Computed values

cubic Ge5Sb3 (Pm-3m, #221); MACE-MPA-0 (machine-learned potential); θD from elastic constants 248.0 K
rhombohedral Ge4Sn (R3m, #160); DFT-PBEsol; θD from elastic constants 291.5 K
cubic OPb2SSr6 (Fm-3m, #225); DFT-PBEsol; θD from elastic constants 240.0 K
cubic MoPdTa2 (Fm-3m, #225); DFT-PBEsol; θD from elastic constants 286.3 K